Calculated properties

Task: estimate the a mean-field microkinetic model on optB88-vdW//rev-vdW-DF2 (worse than guessing on published processes) result for thermal ALD of Mo on Mo(110) using Mo(acac)3 and H2O (doses: 10 Pa for 2 s then 100 Pa for 10 s, with 5 s purges, acac: acetylacetonate) (remark: this model missed its lab check; the precursor already loosens a ligand as it lands; the model has no sink for the precursor's carbon, so any that stays limits growth; saturation is unsure, as dense layers rebuild the surface; no growth of Mo, with solid C favoured; that may be false, as this functional puts deposition too far uphill).
Answer: net Mo growth per cycle (300 °C) 0.013 atoms/nm²